Computed values

At the r²SCAN level, C15 YIr2 shows an energy cost of releasing solid yttrium of 2.62 eV per Y atom.